Simulation summary

Ga2SeS, isolated sheet, +2% uniaxial strain along a shortest lattice vector, other dimensions held by HSE06 (remark: doubtful) -> EA 3.69 eV
Mo4Se7S, sheet, +1% biaxial strain in its plane by PBEsol (remark: doubtful) -> EA 3.89 eV
GeSb2Se2Te2, sheet, +3.6% biaxial strain in its plane by rev-vdW-DF2 (remark: doubtful) -> EA 6.04 eV
WMoS4, isolated sheet, -1% biaxial strain in its plane by PBEsol -> EA 4.04 eV
Sb2Se2Te, isolated sheet, +2.25% biaxial strain in its plane by r2SCAN (remark: doubtful) -> EA 5.03 eV
TiS2, isolated sheet, on the lattice of SnS2 by PBE -> EA 5.76 eV
CdSeMoO6, isolated sheet, -3% biaxial strain in its plane by PBEsol -> EA 5.10 eV
WS2, isolated sheet by LAK -> EA 4.02 eV
BiSbTe3, sheet by WC -> EA 4.18 eV
BiSbSe3, isolated sheet by LDA (remark: doubtful) -> EA 5.09 eV
SnMgO2, sheet by PBEsol -> EA 2.89 eV
Hf3S4Se2, isolated sheet, +1% uniaxial strain in its plane, at right angles to a shortest lattice vector, other dimensions held by PBE -> EA 5.00 eV
SnO, sheet, -1.6% biaxial strain in its plane by PBE+D3 -> EA 2.91 eV
AuCl, isolated sheet, +0.5% biaxial strain in its plane by PBE -> EA 3.56 eV
GeBiSbS4, isolated sheet by HSE06@PBE (remark: doubtful) -> EA 4.79 eV
SnSe2, sheet, +1% biaxial strain in its plane by PBE -> EA 5.31 eV
GeBiGaSe4, sheet, on the lattice of GeBiSbSe4 by PBE -> EA 5.11 eV
GeSb2Se4, isolated sheet by HSE06@PBE (remark: doubtful) -> EA 4.57 eV
GaS, isolated sheet, +1.2% biaxial strain in its plane by PBE -> EA 4.15 eV
MoCl3, sheet by PBEsol (remark: not the ground state) -> EA 4.82 eV
GeS, isolated sheet, +1.6% uniaxial strain in its plane, at right angles to a shortest lattice vector, other dimensions held by PBE -> EA 3.24 eV
AuBr, sheet by PBE -> EA 3.40 eV
SnCdSSe, sheet by HSE06 (remark: doubtful) -> EA 3.26 eV
In2SeS, isolated sheet by HSE06 (remark: doubtful) -> EA 4.09 eV
GeTaVS6, isolated sheet, +6% uniaxial strain in its plane, at right angles to a shortest lattice vector, other dimensions held by SCAN -> EA 5.55 eV
GeSb2Te4, isolated sheet by MS2 (remark: doubtful) -> EA 4.67 eV
InGaS2, isolated sheet, +3% biaxial strain in its plane by HSE06@PBE (remark: doubtful) -> EA 4.50 eV
Mg2PBr, isolated sheet by RPBE (remark: doubtful) -> EA 3.34 eV
Bi5SbTe9, isolated sheet, -1% biaxial strain in its plane by r²SCAN+rVV10 -> EA 4.11 eV
PbTiCl3I3, isolated sheet, +1.6% biaxial strain in its plane by PW91 (remark: doubtful) -> EA 4.81 eV
GaSe, sheet by PBEsol -> EA 3.78 eV
GaAsSe2Te, sheet by PBEsol (remark: doubtful) -> EA 5.33 eV